Simulation summary

Within r2SCAN+D4, Bi8O8Te3Se in No. 12 is found to have an energy of mixing from Bi2O2Se and Bi2O2Te in the I4/mmm structure of 5.523 meV/atom.